Simulation summary

CrMoFe8Rh2 in No. 115; MACE-MPA-0 (machine-learned potential); mixing energy relative to CrFe4Rh and MoFe4Rh in the F-43m structure: 2.357 meV per atom